Calculated properties

[CHGNet 0.3.0 (machine-learned potential)] ordered ZnS0.75Se0.25 (P3m1), +1.5% biaxial (11-20) strain at constant perpendicular cell length: energy relative to the unstrained cell = 3.759 meV/atom, mean in-plane stress, positive in tension = 1.889 GPa
[PBE0@PBE] CdPbO2 (P4mm), at 1 gigapascals: theoretical band gap = 3.0 eV
[DFT-r2SCAN] LuNi2Si2 (I4/mmm) (remark: without LO-TO splitting): highest zone-center phonon frequency = 425 cm⁻¹
[DFT-PBEsol] Ni4Cd3Ge3 (P2/m): bulk modulus = 136 GPa